Q: What does DFT-r2SCAN give for a (100) slab of A15 Mo₃Ge?
A: The vacuum work function is 4.34 eV.

Task: estimate the DFT-r2SCAN result for the (100) surface of Mg2RuO4 [Fd-3m].
Answer: vacuum work function 5.60 eV

Task: estimate the DFT-PBEsol result for the (021) surface of Sc3B3N [C2/m].
Answer: vacuum work function 3.09 eV

Task: estimate the r2SCAN+rVV10 result for a (001) slab of Sb1 Sc1 Te1 [P4/nmm].
Answer: vacuum work function 5.57 eV

Q: What does DFT-r2SCAN give for a (001) slab of Al12 Cd1 Ni3 Zn2 [P4/mmm] (treated as non-magnetic)?
A: The vacuum work function is 3.81 eV.

Task: estimate the r2SCAN+rVV10 result for a (301) slab of Sb1 Sn2 [I4₁/amd].
Answer: vacuum work function 4.22 eV

Q: What does DFT-r2SCAN give for a (110) slab of Al1 Be4 Pt1 [F4̄3m]?
A: The vacuum work function is 4.44 eV.

Task: estimate the DFT-r2SCAN result for the (01-18) surface of TiWRe2 [R-3m].
Answer: vacuum work function 4.85 eV

Q: What does DFT-r2SCAN give for a (201) slab of Ir1 Si1 V6 [Pm3̄]?
A: The vacuum work function is 4.51 eV.

Q: What does DFT-r2SCAN give for a (221) slab of L12 LaSn₃ [Pm3̄m]?
A: The vacuum work function is 3.63 eV.

Q: What does DFT-r2SCAN give for a (112̄3) slab of C1 Re3 [R3̄c]?
A: The vacuum work function is 4.90 eV.

Task: estimate the DFT-r2SCAN result for a (100) slab of Ba1 Ca1 Ir4 [F4̄3m].
Answer: vacuum work function 2.69 eV